First-principles data

r²SCAN predicts that the BiLi2RbCl6(11-20) surface (R-3) (t_film = 13.1 Å) (remark: doubtful: the cells may differ in a second way, such as a distortion that only some of them made, so their differences needn't come from the stated change) has an electron affinity (EA) of 3.46 eV. GGA-PBEsol gives the Y2Te3(1 0 0) surface (Fddd) (t_film = 8.6 Å) an electron affinity (EA) of 4.20 eV. HSE predicts that the TlSrO2Br(0 1 0) surface (P2_1/m) (t_film = 8.7 Å) has an electron affinity (EA) of 2.93 eV. HSE predicts that a neutral Hf vacancy (next to 4 Se and 2 Te) in a sheet of HfSeTe (27-atom cell) (remark: doubtful) has an electron affinity (EA) of 4.50 eV. r²SCAN gives the RhCs4O4(0 1 0) surface (C2/m) (t_film = 6.6 Å) an electron affinity (EA) of 0.63 eV. GGA-PBEsol predicts that the TiCdInCl6(11-20) surface (P312) (t_film = 9.9 Å) has an electron affinity (EA) of 4.51 eV. HISS gives a 2D sheet of TeSe2 (C2) (number of layers: 2) an electron affinity (EA) of 3.52 eV. HSE predicts that the matlockite-type BaFI(1 0 0) surface (P4/nmm) (t_film = 4.6 Å) has an electron affinity (EA) of 2.01 eV.